{"formula": "CsGeTaS5", "sg": "P-1", "case": "pressure: 1 GPa", "xc": "GGA-PBEsol", "remark": "doubtful", "electron effective mass [electron masses]": 0.37}
{"formula": "Sn3Co2La9", "sg": "P-3m1", "xc": "BLYP", "density of states within about 0.4 eV of the Fermi level [states/eV per atom]": 0.905}
{"formula": "RbKNaSb", "sg": "P-6m2", "xc": "GGA-PBEsol", "electron effective mass [electron masses]": 0.11}
{"formula": "Al3NiCoIrZr3", "sg": "P-6", "case": "+2.4% equibiaxial strain in (0001)", "xc": "r²SCAN", "remark": "doubtful", "energy relative to the unstrained cell [meV/atom]": 8.402}